Simulation summary

Within r²SCAN, BaSrTiSnO6 [Pmmm] (at p = 2.5 GPa) is found to have a hole eff. mass (directional harmonic avg.) of 1.184 m_e. SnSi7C8 [R3m] (applied [0001]–[1-100] shear of +2.4%) was studied in PBEsol, where its hole eff. mass (directional harmonic avg.) equals 0.612 m_e, its strain energy Es equals 2.718 meV atom⁻¹ and its σ_shear equals 3.291 GPa. Within PBEsol, CaSrTi2O6 [P4/mmm] (at p = 1.5 GPa) (remark: doubtful) is found to have a hole eff. mass (directional harmonic avg.) of 1.101 m_e. Within LDA+U, Hf3ZrO8 [P1] (with the lattice vectors of ZrTi3O8) is found to have a hole eff. mass (directional harmonic avg.) of 1.797 m_e. Within PBE, InGa3N4 [Pm] (ε_[010] = -1%, uniaxial) is found to have a hole eff. mass (directional harmonic avg.) of 0.298 m_e, a strain energy Es of 0.957 meV atom⁻¹ and a σ (uniaxial, tension positive) of -2.341 GPa. Within r²SCAN, YTaO4 (yttrium tantalate) [P-4m2] (remark: doubtful) is found to have a hole eff. mass (directional harmonic avg.) of 1.338 m_e. Within PBE, InAlO3 [R3] is found to have a hole eff. mass (directional harmonic avg.) of 2.027 m_e. Mo3WSe8 [Imm2] (under biaxial strain of +3.6% in the (010) plane, other dimensions fixed) was studied in PBE+D3(BJ), where its hole eff. mass (directional harmonic avg.) equals 0.782 m_e, its strain energy Es equals 33.29 meV atom⁻¹ and its avg. in-plane stress (+ = tension) equals 7.119 GPa. Within r²SCAN, Ca2HfSnO6 [C2/m] (remark: doubtful) is found to have a hole eff. mass (directional harmonic avg.) of 2.255 m_e. InGa2Al2As5 [Cm] (+1% biaxial strain in the (001) plane) was studied in r²SCAN+D3(BJ), where its hole eff. mass (directional harmonic avg.) equals 0.174 m_e. HfPtS4 [P2/m] (-0.8% biaxial strain in the (001) plane) was studied in GLLB-SC, where its hole eff. mass (directional harmonic avg.) equals 0.590 m_e. Within PBEsol, AlB2N2P [Cm] is found to have a hole eff. mass (directional harmonic avg.) of 0.493 m_e. MgSn2ZnO4 [P4/nmm] (at p = 4 GPa) was studied in LDA, where its hole eff. mass (directional harmonic avg.) equals 0.662 m_e. Li4AgI5 [I4/mmm] was studied in PBE, where its hole eff. mass (directional harmonic avg.) equals 0.454 m_e. Cd3ZnSe4 [Cm] was studied in PBE, where its hole eff. mass (directional harmonic avg.) equals 0.196 m_e. ZrSnO4 [C2] was studied in r²SCAN (remark: doubtful), where its hole eff. mass (directional harmonic avg.) equals 3.517 m_e. HfTiSnSiO8 [I-4m2] (at p = 8 GPa) was studied in PBEsol, where its hole eff. mass (directional harmonic avg.) equals 1.385 m_e. Ga5AlP4As2 [P3m1] (ε_[11-20] = +1.6%, uniaxial) was studied in PBE, where its hole eff. mass (directional harmonic avg.) equals 0.162 m_e, its strain energy Es equals 1.801 meV atom⁻¹ and its σ (uniaxial, tension positive) equals 1.692 GPa. Measurements on unstrained SiC (4H, P63mc) find a hole mass of 1 m_e (300 K). 4H-SiC [P63mc] (+2% biaxial strain in the (0001) plane, other dimensions held) was studied in WC, where its hole eff. mass (directional harmonic avg.) equals 0.506 m_e. Within mBJ, Pb7S6Se [C2/m] (+2% uniaxial strain along [001]) is found to have a hole eff. mass (directional harmonic avg.) of 0.188 m_e. LiBaBi [P-62m] was studied in PBEsol, where its hole eff. mass (directional harmonic avg.) equals 0.145 m_e. Within PBEsol, SnSiO4 [P63mc] (remark: doubtful) is found to have a hole eff. mass (directional harmonic avg.) of 2.757 m_e. GeSi3 [Cm] (+1.5% strain along the [100] axis, no transverse cell relaxation) was studied in LDA, where its hole eff. mass (directional harmonic avg.) equals 0.174 m_e. Within LDA+U, Pb3SnTi2O9 [Cm] (ε_[010] = +1%, uniaxial) (remark: doubtful: the cell may not be fully relaxed) is found to have a hole eff. mass (directional harmonic avg.) of 0.590 m_e.